First-principles data

- Au₆Si₃Sr₂ in P6̄2m: r²SCAN permittivity at 633 nm (ε1) -5.0, permittivity at 633 nm (ε2) 15
- Ca₂In₂Mg in P4/mbm: r²SCAN permittivity at 633 nm (ε1) -8.7, permittivity at 633 nm (ε2) 6.8
- ScV₂ in I4/mmm: r²SCAN permittivity at 633 nm (ε1) 13, permittivity at 633 nm (ε2) 23
- Pd5ZnIn4 in P4/mmm: r²SCAN permittivity at 633 nm (ε1) -5.8, permittivity at 633 nm (ε2) 4.3
- Cu₃Ni in Fm3̄m: r²SCAN permittivity at 633 nm (ε1) -11, permittivity at 633 nm (ε2) 18
- AsInNi₆ in P4/mmm: r²SCAN permittivity at 633 nm (ε1) -15, permittivity at 633 nm (ε2) 21
- Ga₃In₂Zn₂ in C2/m: r²SCAN permittivity at 633 nm (ε1) -47, permittivity at 633 nm (ε2) 25
- BaCu₂MgSi₂ in P3̄m1: r²SCAN permittivity at 633 nm (ε1) 3.8, permittivity at 633 nm (ε2) 9.1